First-principles data

HSE06@PBE run on orthorhombic magnesium zinc tin oxide (MgZnSnO₄) (Imma), at p = 6 GPa finished: computed direct gap E_g,dir = 3.515 eV